Hf on Al's site in Al (space group Fm-3m) was studied in DFT-PBEsol (remark: this method missed its lab check), where its isotropic principal value of the elastic dipole (positive if it expands the crystal) equals 2.9 eV.
Within DD-r2SCAN, antisite As on the B sublattice in cubic BAs (global-minimum configuration found for each charge state) (remark: not checked against measurements) is found to have an isotropic principal value of the elastic dipole (positive if it expands the crystal) (charge 0) of 16.3 eV.